Crystal & Space group & Method & Result \\
\hline
Co$_{4}$CuIn$_{5}$ & P4/mmm & HSE & average DOS within approximately ±0.2 eV of the Fermi level 0.368 states/eV per atom; degree of spin polarisation around E$_{F}$ -53.12 %; largest atomic spin magnetic moment 1.510 μB \\
In$_{5}$PSb$_{4}$ & Cmmm & r²SCAN & average DOS within approximately ±0.2 eV of the Fermi level 0.447 states/eV per atom \\